Simulation summary

crystal & space group & case & method & remark & result \\
\hline
CrRh3 & P-6m2, no. 187 & - & HSE03 & - & D(E) averaged from about 0.2 eV below to about 0.2 eV above E_F 0.764 states/eV per atom; average v_F 5.072 10⁵ m/s \\
Mg4FeRh5 & P4/mmm, no. 123 & Pt(Rh) (site 2 of 3), 20% Pt & r²SCAN & - & D(E) averaged from about 0.4 eV below to about 0.4 eV above E_F 0.512 states/eV per atom; near-E_F spin polarization -14.31 %; total magnetic moment per cell 4.309 μ_B; maximum spin magnetic moment on a single atom 3.437 μ_B \\
Mn3Cr4Fe3CoSi5 & R3m & - & MACE-MPA-0 (machine-learned potential) & - & formation energy from the elements -0.32 eV per atom \\
Sr2Zn6Ga3 & - & thin (10-10)-oriented layer, about 13 Å thick (on the ordered crystal's own axes), with Al for the outermost Ga & HSE06 & - & calculated energy band gap 0.00 eV \\
MgMn2F6 & R-3, no. 148 & (0001) facet, 10.1 Å film & LDA+U & doubtful: it includes the strain energy of another functional's geometry & surface formation energy 0.22 J m⁻² \\
MnRhTe & - & (110) film, about 11 Å thick (on the ordered crystal's own axes), with Ni for the outermost Mn & PBEsol & - & D(E) averaged from about 0.2 eV below to about 0.2 eV above E_F 0.731 states/eV per atom; near-E_F spin polarization 23.04 %; maximum spin magnetic moment on a single atom 3.543 μ_B \\
Cs2OsCl6 (cesium hexachloroosmate) & Fm-3m, no. 225 & (111) facet, 11.7 Å film & AM05 & - & vacuum work function 4.52 eV \\
Cu2ZnSnS4 (CZTS) & I-42m, no. 121 & Fe(Zn), 1 in 4 & r²SCAN & - & total magnetic moment per cell 4 μ_B; maximum spin magnetic moment on a single atom 3.295 μ_B \\
Mg2CdZn4O7 & Cm & neutral F interstitial, 28-atom cell & vdW-DF & doubtful: the moment doesn't fit the electron count, so bands are partly filled on this k-mesh & total magnetic moment per cell 0.897 μ_B; maximum spin magnetic moment on a single atom 0.145 μ_B \\
ordered Mg0.125Cd0.875Se0.375Te0.625 & Cm, no. 8 & Sb(Se) (site 1 of 2), 1 in 6 & PBEsol & - & calculated widest gap in the density of states around E_F 0.431 eV; calculated energy gap between occupied and unoccupied states 0.000 eV \\
K3In2Br5 & I4/mmm, no. 139 & (110) facet, 13.0 Å film & HSEsol & - & CBM depth below vacuum 2.07 eV \\
Pb4SnSe2Te3 & C2/m & (010) surface, 4.4 Å film & r²SCAN & - & calculated energy band gap 1.51 eV \\
PtSnV2Se8 & C2/m, no. 12 & 2D sheet, 1 layer & rVV10 & - & energy of cleavage 0.48 J m⁻² \\
Pd25Ge9 & P-3 & Au substituting for Pd (next to 3 Ge and 9 Pd), 1 in 25 & PBEsol & - & energy of substitution 0.58 eV \\
Cd3Zn3S4Se2 & P-4m2, no. 115 & neutral V(Zn) (next to 4 S), 24-atom cell & r²SCAN & doubtful: the moment doesn't fit the electron count, so bands are partly filled on this k-mesh & total magnetic moment per cell 1.597 μ_B; maximum spin magnetic moment on a single atom 0.240 μ_B \\
GdS2 (gadolinium disulfide) & P21/c, no. 14 & (001) facet, 3.9 Å film & PBEsol & - & surface formation energy 0.58 J m⁻² \\